{"formula": "(NH2 + H)/GaN(10-10) (1 NH2 per top Ga site, 1 H per top N site)", "case": "etch step *Ga + *NH2 + HF(g) → *Ga-F + NH3(g) (HF turning NH2 into NH3; once the site has reacted with 1 HF), cell area 0.99 nm²", "xc": "HSE06-D3(BJ)//r2SCAN+rVV10", "remark": "not checked against measurements", "adsorption energy E_ads before reaction (negative = exothermic) [eV]": -0.65, "net energy change from isolated reactants to isolated products [eV]": -0.33, "ΔEr for the most favorable site identified (isolated reactants → isolated products) [eV]": -0.71, "reaction energy from separated reactants to adsorbed products [eV]": -0.62}